Computed values

formula & symmetry & system & theory & remark & result \\
\hline
oxygen vacancy in amorphous In–Ga–Zn–O (In:Ga:Zn = 2:1:2) & - & 27 electron-trapping sites sampled, Fermi level at the CBM & HSE06 & a learned potential made the glass; not checked against measurements & share of sites whose stable charge is +2 78 %; share of sites whose stable charge is 0 22 % \\
the aqueous equilibrium [Cu(H2O)6]²⁺ + SO3²⁻ ⇌ [Cu(SO3)(H2O)3] + 3 H2O & - & ligand, in any protonation state: sulfite & r²SCAN-D4/SMD//B3LYP-D4 with no outer waters & the same calculation in ωB97M-V/SMD missed its lab check; the method's mean absolute error on like measurements is 8.8 log units & log10 of the binding constant at 25 °C 23.6 \\
LaAuSb2 & P4/nmm & r2SCAN structure & r2SCAN & without dispersion, so weakly bound layers or chains may lie too far apart & product ρλ of resistivity and mean free path (constant mean free path, along a) 17.9 ×10⁻¹⁶ Ω m²; product ρλ of resistivity and mean free path (constant mean free path, along c) 194 ×10⁻¹⁶ Ω m²; product ρλ of resistivity and mean free path (constant mean free path, from the conductivity's mean over directions) 25.7 ×10⁻¹⁶ Ω m² \\
*SiClF3 → *SiClF2 + *F on t-MoSi2(112) (tetragonal phase, Si-terminated) & - & - & harmonic transition-state theory on r²SCAN+rVV10//rev-vdW-DF2 & the same calculation in rev-vdW-DF2 missed its lab check on barriers; only an estimate, as no saddle converged & log10 of the forward rate constant in s⁻¹ (200 °C) 2.7; log10 of the forward rate constant in s⁻¹ (300 °C) 4.2; log10 of the forward rate constant in s⁻¹ (400 °C) 5.3; log10 of the backward rate constant in s⁻¹ (300 °C, per site at unit coverages) -4.9; log10 of the reaction probability per collision from the gas (300 °C) -9.0 \\
gas-phase reaction ScCl2(NCO) → ScCl2 + NCO & - & - & PBE0-D3(BJ) & not checked against measurements & bond dissociation enthalpy at 298 K 495.3 kJ/mol; reaction entropy at 298 K and 1 bar 157 J/(mol K) \\
clean tungsten (110) surface & - & MoO2Cl2 adsorbed on a full inhibitor layer of bis(dimethylamino)dimethylsilane (bound by SiMe2(NMe2)2 → SiC4H12N* + C2H6N*; 1.3 per nm²), less one molecule per cell,, 1.48 nm² of surface per supercell & optB88-vdW//r²SCAN+rVV10 & not checked against measurements & molecular adsorption energy (negative if bound) -4.01 eV \\
α-quartz SiO2 & P3221 & F on O's site next to a vacancy of O, charge 0, spin 1/2, about C1 symmetry, nucleus: O with 2 Si at 1.61 to 1.62 Å, 3.19 Å from the atom with the most spin & HSE06 & - & isotropic ¹⁷O hyperfine coupling a -19.0 MHz; axial ¹⁷O hyperfine coupling b (A∥ = a + 2b) -2.15 MHz; quadrupole coupling eQVzz/h of ¹⁷O -5.48 MHz; field-gradient asymmetry η 0.18; net spin on the atom (in its Voronoi cell) 0.033 electrons; net s spin on the atom (in its PAW sphere) 0.002 electrons \\
gaseous BCl3(PH3)⁺ & - & doublet, in loosely held pieces, cation of: trichloro(phosphine)boron & ωB97X-D3(BJ) & DFT may falsely share the charge between the ion's pieces & zero-point energy 0.934 eV; lowest harmonic wavenumber 36 cm-1; highest harmonic wavenumber 2585 cm-1 \\
gas-phase reaction Bi(NEtMe)3 → BiH(NEtMe)2 + MeN=CHMe & - & - & PBE0-D3(BJ) & not checked against measurements & reaction enthalpy at 298 K 84.6 kJ/mol; reaction entropy at 298 K and 1 bar 189 J/(mol K) \\
adsorbed cobalt cluster of 5 atoms on clean RuO2(110) & - & energetically best arrangement flat on the substrate & PBEsol & the slab's magnetism may be an artefact & shortest Co-Co distance within the cluster 2.27 Å; shortest distance to a surface O atom 1.84 Å; net Bader charge on the cluster 2.34 e; net Hirshfeld spin moment on the cluster 9.9 μB; adhesion energy against the free cluster frozen in this shape (positive if bound) 11.01 eV \\
the aqueous cleavage of the Si-Si bond of SiH(SiH3)2-SiH3 (a cluster model of silicon) by OH⁻ & - & 3 further explicit waters, etchant at 1 mol/L, associative path & ωB97M-V/SMD//B3LYP-D4 & this method missed its lab check; the change with temperature is unreliable & Gibbs energy barrier at 80 °C (largest rise from the reactants or any minimum reached first) 73.4 kJ/mol; log10 of the Eyring rate per bond in s⁻¹ (80 °C, 1 mol/L of etchant) 2.0 \\
bare CoSi2(111), ending in a Si-Co-Si trilayer & - & Si atom (bonded to 3 C and N) of intact adsorbed SiMe3(NMe2), coverage 0.91 per nm² & PBEsol ΔSCF on r²SCAN+rVV10 geometries & its lab check passed, but had no case like this; the hole is probably overscreened in this small cell & core-level Si 2p3/2 binding energy (from the Fermi level, calibrated to one measured line) 101.20 eV; core-level Si 2p3/2 binding-energy shift (relative to the substrate's own line) 1.62 eV \\
Si(111) with one H on each top Si atom & - & etch step (*Si)GeBr3 → *SiBr + GeBr2(g) (GeBr2 leaving), periodic surface cell, 1.15 nm² in area & HSE06-D3(BJ)//r²SCAN+rVV10 with a CCSD(T) cluster correction & r2SCAN+rVV10 missed its lab check on desorption & reaction energy (to the separated products) 0.85 eV; desorption energy of the gaseous product 0.44 eV \\
zinc-blende AlP & F-43m, no. 216 & Zn substitutional on Al (Zn_Al), defects of charge -1 at 1×10²⁰ cm⁻³, 300 K, single-mode relaxation time approximation, no scattering by free electrons or holes & r²SCAN + T-matrix and Boltzmann transport & this method missed its lab check on dopants that give free carriers; the defect's scattering is probably a little low & phonon frequency (below which 50% of the heat is carried) 2.4 THz; phonon mean free path (below which 50% of the heat is carried) 140 nm \\
amorphous mixed oxide of indium, gallium and zinc in the atomic proportions 2:2:1 & - & In atom (bonded to 5 O at 2.05 to 2.25 Å), pristine, quenched model 1 & r²SCAN with semicore states & such values missed their lab check, which had only other elements; a learned potential made the glass & quadrupole coupling C_Q of ¹¹⁵In -240 MHz \\
elementary step BHOC(CH3)(CHC(CH3)(O))(ads) → acac(ads) + BH(ads) on the Ni(111) surface & - & acac: acetylacetonate & optB88-vdW//rev-vdW-DF2 & not checked against measurements & reaction energy (each species adsorbed separately) 0.57 eV \\
N on O's site in amorphous In-Ga-Zn oxide (In:Ga:Zn = 1:2:1) & - & Fermi level at the conduction band minimum, against ½N2 and ½O2 & HSE06 & a learned potential made the glass; not checked against measurements, and a related check on crystals missed; a single hole may be bound too weakly & standard deviation over sites of the formation energy (charge 0) 0.19 eV \\
RuAl & Pm-3m, no. 221 & isolated [111] wire in vacuum, 0.44 nm in diameter,, 6 atoms per unit cell, composition Al3Ru3 & RPBE on rescaled r²SCAN geometries & not checked against measurements & excess energy over the bulk crystal (0 K) 1.741 eV/atom; excess energy per nominal surface area (0 K) 2.27 J/m² \\
Al(CH3)I* dissociation into AlI* and CH3* on the Al-terminated θ-CuAl2(001) surface & - & - & rev-vdW-DF2 & this method puts whole depositions too far uphill & reaction energy (each species adsorbed separately) 0.23 eV \\
one Cl atom replacing one O atom in a-InGaZnO4 cooled at a rate of 3 K ps⁻¹ & - & where the removed O had bonds to Ga (1.85 Å), Zn (1.96 Å) and In (2.16 and 2.38 Å) & DD-PBE0 & a learned potential made the glass; not checked against measurements; one site in one model & reaction energy of filling the O vacancy (negative if favourable) (from ½Cl2, charge 0 when empty and +1 when filled, Fermi level at the conduction band minimum) -0.27 eV; reaction energy of filling the O vacancy (negative if favourable) (from ½Cl2, charge +2 when empty and +1 when filled, Fermi level at the conduction band minimum) -2.68 eV \\
H2O(ad) → OH(ad) + H(ad) on Cp/Mo(110) (Cp precoverage 2.3 × 10¹⁴ cm⁻²) & - & slab area 1.75 × 10⁻¹⁴ cm² per cell & rev-vdW-DF2 & this method missed its lab check on clean surfaces' barriers & activation barrier from the adsorbed reactant 0.35 eV; reverse activation barrier from the separately adsorbed products 1.72 eV \\
aqueous half-reaction [Ir(OH)6]²⁻ + H⁺ + e⁻ ⇌ [Ir(OH)5(H2O)]²⁻ & - & - & LC-ωPBE-D3(BJ)/SMD//B3LYP-D4 with no outer waters & the same calculation in ωB97M-V/SMD missed its lab check; the method's mean absolute error on like measurements is 0.44 V & standard reduction potential vs SHE 0.06 V \\
CH4 adsorbed on hydroxylated monoclinic ZrO2(-111), with 4.5 bridging OH per nm² & - & coverage 0.75 per nm², intact & r²SCAN+rVV10 & - & net Bader charge on the adsorbate 0.00 e; vacuum level shift on adsorption -0.08 eV \\
gaseous HOCO⁻ & - & singlet, anion of: hydroxyformyl radical & ωB97X-D3(BJ) & - & O-H bond length 0.977 Å; shortest C-O bond length 1.228 Å; longest C-O bond length 1.447 Å \\
gaseous Ge(O)H2 & - & name: dihydridooxogermanium & CCSD(T)//ωB97X-D3(BJ) & not checked against measurements; the ion is at best metastable & adiabatic ionization energy 9.99 eV \\
N-doped SiGe (F-43m, 8.7×10²⁰ cm⁻³, 3.7% of Ge sites substituted) & - & ordered alloy, periodic dopants (q = 0, site sym. 3m), undoped r2SCAN cell, w/o SOC & r2SCAN & not checked against measurements; another form is close in energy, and other methods may prefer it & shift on doping of the lowest level into which the valence band edge splits (majority spin) -0.076 eV; spectral weight of the lowest level into which the valence band edge splits (majority spin) 60 %; shift on doping of the second-lowest level into which the valence band edge splits (majority spin) -0.030 eV; spectral weight of the second-lowest level into which the valence band edge splits (majority spin) 25 % \\
a-InZnO (In:Zn = 1:1) & - & O atom (bonded to 3 In and 1 Zn; 3.78 Å from the defect) at an O vacancy (charge 0; the missing O was bonded to 3 In; nearest metals In at 1.8 Å, In at 1.9 Å, In at 2.7 Å, Zn at 3.0 Å and Zn at 3.3 Å) & HSE06 on r²SCAN geometries & such values missed their lab check; a learned potential made the glass & quadrupole coupling C_Q of ¹⁷O -2.66 MHz \\
amorphous Si4O5N2 & - & reaction Si-O + HF → Si-F + H-O of one molecule with one Si-O bond, at one 1.65 Å bond picked for a low product, with the attacked Si bonded to 2 O and 2 N, and the leaving O to 2 Si at an angle of 91° to the bond, at the transition state & r²SCAN+rVV10 & a learned potential made the glass; the attacked bond doesn't fully break & imaginary wavenumber with the rest of the glass held still 164 cm-1; distance from the attacked Si to the leaving O 1.74 Å; distance from the attacked Si to the molecule's F 2.34 Å; distance from the molecule's F to the transferred H 1.04 Å; distance from the leaving O to the transferred H 1.30 Å \\
rutile SnO2 & P42/mnm, no. 136 & N–vacancy defect pair (N_O–Va_O), charge +2, spin 1/2, about C2v symmetry, nucleus: Sn with 5 O at 2.03 to 2.06 Å and 1 N at 2.25 Å, 2.25 Å from the atom with the most spin & PBEsol on HSE06 geometries & the isotropic part lacks core polarization & isotropic ¹¹⁹Sn hyperfine coupling a 148 MHz; axial ¹¹⁹Sn hyperfine coupling b (A∥ = a + 2b) 4.78 MHz \\
a 3-atom Cu cluster on β-Si3N4(0001) with 6.0 Si-H and 6.0 NH per nm² & - & lowest flat-lying form & r²SCAN+rVV10 & the flat form may be barely stable, or a saddle & shortest Cu-Cu distance within the cluster 2.28 Å; shortest distance to a surface H atom 1.64 Å; net Bader charge on the cluster 0.07 e; net Hirshfeld spin moment on the cluster 0.7 μB; adhesion energy against the free cluster frozen in this shape (positive if bound) 1.63 eV \\
FeB-type YNi & Pnma, no. 62 & structure optimized with r2SCAN, axes chosen so that a > c > b & PBEsol & - & ballistic conductance per area (across the (001) plane) 0.377 ×10¹⁵ S/m²; ballistic conductance per area (across the (100) plane) 0.516 ×10¹⁵ S/m²; ballistic conductance per area (across the (010) plane) 0.563 ×10¹⁵ S/m²; ballistic conductance per area (across the (110) plane) 0.575 ×10¹⁵ S/m²; ballistic conductance per area (across the (101) plane) 0.444 ×10¹⁵ S/m²; ballistic conductance per area (across the (011) plane) 0.502 ×10¹⁵ S/m² \\
SiH3(NMe2) adsorbed on Ir(111), with a quarter layer of O in fcc hollows (2×2) & - & coverage 0.98 per nm², intact & rev-vdW-DF2 & not checked against measurements; at best metastable, as a reacted form is lower in r2SCAN+rVV10 & adsorption energy (negative if bound) -1.18 eV \\